Computed values

With rVV10, we obtain for C38H40Cl6N6O2S2 (space group P-1) (remark: doubtful) a me* of 1.13 m_0.
With PBEsol, we obtain for Mg2Ta2O7 (magnesium tantalum oxide) (space group C2/m) (-0.5% uniaxial strain along [100]) a cell volume per atom of 13.5 Å^3/atom.